Calculated properties

| crystal | symmetry | theory | remark | formation energy [eV/atom] |
|---|---|---|---|---|
| BaSrRu2Te2O12 | C2 | r²SCAN+rVV10 | - | -1.75 |
| ScTaN2 | P63/mmc | PET-MAD-S 1.6 (machine-learned potential) | - | -1.91 |
| Be2H3BO5 | P1 | r²SCAN+D3(BJ) | - | -2.14 |
| CaNi2O5 | Pmmn | r²SCAN | - | -1.39 |
| La2Zn2SiGe | C2/m | PET-OMAD-S (machine-learned potential) | - | -0.66 |
| TiZn | P4/mmm | r²SCAN | - | -0.22 |
| In5SbP2S3 | Pmm2 | PET-OMat-S (machine-learned potential) | - | -0.31 |
| Cu4Ag4Al | Cm | DFT-LDA | doubtful: it includes the strain energy of another functional's geometry | 0.04 |
| MgZnCd3STe4 | Cc | PET-MAD-S 1.6 (machine-learned potential) | - | -0.74 |
| Ga3Al2N2P3 | I-4m2 | r²SCAN+D3(BJ) | - | -0.57 |
| Ti4Ni2O | Fd-3m | BEEF-vdW | doubtful: it includes the strain energy of another functional's geometry | -1.04 |
| HoAgTe2 | P-421m | r²SCAN | - | -1.12 |
| Sr6N2OF3 | C2/m | DFT-LDA | doubtful: it includes the strain energy of another functional's geometry | -2.42 |
| cesium hexachloroplumbate(IV) (Cs2PbCl6) | P-3m1 | DFT-LDA | doubtful: it includes the strain energy of another functional's geometry | -1.59 |
| Ca4AlGa3O10 | C2 | GGA-PBEsol | - | -2.66 |
| Ba3In2Ge2 | Immm | r²SCAN | - | -0.66 |